DFT results

CdZn3Se4 (space group P-4m2), neutral Se vacancy, site 2g at 0 0.5 0.14, Se-rich by r2SCAN+rVV10 → formation energy of the unrelaxed defect 4.19 eV, ΔM_tot 0.0 Bohr magnetons
Heusler Pd2HfAl (space group Fm-3m, no. 225), neutral vacancy on the palladium sublattice, μ_Pd at the Pd-rich limit by DFT (r2SCAN) → formation energy of the unrelaxed defect 2.01 eV, ΔM_tot 0.0 Bohr magnetons
orthorhombic Ti3SnC (space group Cmcm, no. 63), neutral vacancy on the tin sublattice, μ_Sn at the Sn-rich limit by DFT (r2SCAN) → formation energy of the unrelaxed defect 3.35 eV, ΔM_tot 0.0 Bohr magnetons
MnP-type ZrTe (space group Pnma, no. 62), neutral vacancy on the zirconium sublattice, μ_Zr at the Zr-rich limit by DFT (r2SCAN) → formation energy of the unrelaxed defect 1.46 eV
wurtz-kesterite Ag2ZnSiS4, neutral vacancy on the silver sublattice, Wyckoff 2a, (x, y, z) = (0.23, 0.32, 0.75), Ag-rich chemical potentials by DFT (r2SCAN) → formation energy of the unrelaxed defect 1.39 eV
monoclinic Gd2MoO6, neutral vacancy on the molybdenum sublattice, μ_Mo at the Mo-rich limit by DFT (r2SCAN) → formation energy of the unrelaxed defect 17.64 eV, ΔM_tot 2 Bohr magnetons
rhombohedral Th8Co3IrSe4 (space group R-3m, no. 166), neutral vacancy on the cobalt sublattice, μ_Co at the Co-rich limit by r2SCAN+rVV10 → formation energy of the unrelaxed defect 1.50 eV, ΔM_tot 0.0 Bohr magnetons
Ag2Cr2TiSe6 (space group P-31m), neutral Cr vacancy, Cr-rich by DFT (r2SCAN) → formation energy of the unrelaxed defect 3.68 eV
orthorhombic SnS (space group Cmcm, no. 63), neutral vacancy on the sulfur sublattice, μ_S at the S-rich limit by r2SCAN+rVV10 → formation energy of the unrelaxed defect 2.52 eV, ΔM_tot 0.0 Bohr magnetons
B19 WIr, neutral vacancy on the tungsten sublattice, μ_W at the W-rich limit by DFT (r2SCAN) → formation energy of the unrelaxed defect 3.64 eV, ΔM_tot 0.0 Bohr magnetons
monoclinic Ti5VC6 (space group C2/m, no. 12), neutral vacancy on the carbon sublattice, 8j site at (0.25, 0.34, 0.75), C-rich conditions by DFT (r2SCAN) → formation energy of the unrelaxed defect 1.32 eV, ΔM_tot 0.0 Bohr magnetons
α-PbO2-type MgF2, neutral vacancy on the magnesium sublattice, μ_Mg at the Mg-rich limit by DFT (r2SCAN) → formation energy of the unrelaxed defect 14.51 eV, ΔM_tot 2 Bohr magnetons
HfMn2Pt9 (space group P4/mmm), neutral Mn vacancy, Mn-rich by DFT (r2SCAN) → formation energy of the unrelaxed defect 2.87 eV, ΔM_tot -5.6 Bohr magnetons
rhombohedral Ni3Se2, neutral vacancy on the nickel sublattice, μ_Ni at the Ni-rich limit by DFT (r2SCAN) → formation energy of the unrelaxed defect 0.36 eV, ΔM_tot 0.0 Bohr magnetons
orthorhombic ThMoB4 (space group Cmmm, no. 65), neutral vacancy on the boron sublattice, 4h site at (0.13, 0, 0.5), B-rich conditions by DFT (r2SCAN) → formation energy of the unrelaxed defect 3.40 eV, ΔM_tot -1.3 Bohr magnetons
orthorhombic YAlC (space group Cmcm, no. 63), neutral vacancy on the carbon sublattice, μ_C at the C-rich limit by r2SCAN+rVV10 → formation energy of the unrelaxed defect 1.84 eV
hexagonal CaTa4O11 (space group P6322, no. 182), neutral vacancy on the tantalum sublattice, Wyckoff site 6g, x = 0.64, y = 0, z = 0, tantalum-rich environment by DFT (r2SCAN) → formation energy of the unrelaxed defect 20.52 eV, ΔM_tot 1 Bohr magnetons
MgZn3Se4 (space group I-42m), neutral Se vacancy, Se-rich by DFT (r2SCAN) → formation energy of the unrelaxed defect 4.63 eV, ΔM_tot 0.0 Bohr magnetons
niningerite (MgS), neutral vacancy on the magnesium sublattice, μ_Mg at the Mg-rich limit by DFT (r2SCAN) → formation energy of the unrelaxed defect 6.39 eV, ΔM_tot 0.0 Bohr magnetons
monoclinic AlNbO4 (space group C2/m, no. 12), neutral vacancy on the aluminum sublattice, μ_Al at the Al-rich limit by DFT (r2SCAN) → formation energy of the unrelaxed defect 14.94 eV, ΔM_tot 1 Bohr magnetons
tetragonal V5Mo4Mn (space group P4/mmm, no. 123), neutral vacancy on the molybdenum sublattice, 2h site at (0.5, 0.5, 0.1), Mo-rich conditions by DFT (r2SCAN) (remark: ends as V on Mo's site beside a vacancy of V) → formation energy of the unrelaxed defect 3.81 eV, ΔM_tot 0.0 Bohr magnetons
monoclinic Gd5Ru2O12 (space group C2/m, no. 12), neutral vacancy on the gadolinium sublattice, Wyckoff 4i, x = 0.31, y = 0, z = 0.67, gadolinium-rich growth by DFT (r2SCAN) → formation energy of the unrelaxed defect 14.25 eV, ΔM_tot 6 Bohr magnetons
Ca3Cu2Al7 (space group R-3m), neutral Al vacancy, site 18h at 0.16 0.84 0.26, Al-rich by DFT (r2SCAN) (remark: ends as Cu on Al's site beside a vacancy of Cu) → formation energy of the unrelaxed defect 1.70 eV, ΔM_tot 0.0 Bohr magnetons
cubic Ca4Ru6O19 (space group I23, no. 197), neutral vacancy on the oxygen sublattice, Wyckoff 2a, (x, y, z) = (0, 0, 0), O-rich chemical potentials by DFT (r2SCAN) → formation energy of the unrelaxed defect 5.44 eV